The band of the antisymmetric In-O stretch of OH bonded to In (one mode per cell) at the reacting site before the step In-O-H* + HfCl4 → In-O-HfCl3* + HCl (earlier: InMe3 binds at O-H and loses Me as CH4, then H2O replaces the grafted group's Me with OH, releasing CH4 (twice)) on α-cristobalite SiO2(101) with 4.9 single silanols per nm² (1.6 nm² cell) was studied in GGA-PBEsol (remark: not checked against measurements), where its IR intensity per cell from the dynamic dipole normal to the surface equals 0.7 km/mol.